Computed values

formula  symmetry  functional  bare Drude plasma energy [eV]  minimum unscreened ħω_p over polarizations [eV]  lowest volume plasmon energy E_p [eV]  plasmonic quality factor −ε_1/ε_2 at 633 nm  solar-weighted absorptance of an optically thick sample [%]  luminous transmittance of a 10 nm thick film [%]
CaCu2SrZn2  #164  DFT-r2SCAN  5.72  3.78  7.28  1.5  27  44
Ni3Si2Sr2  #51  DFT-r2SCAN  2.75  1.06  13.36  0.31  44  36
NiPY  #187  DFT-r2SCAN  3.43  1.66  16.99  0.11  53  45
Pd2Au3Bi4  C2/m  DFT-r2SCAN  4.58  3.73  11.34  0.19  37  20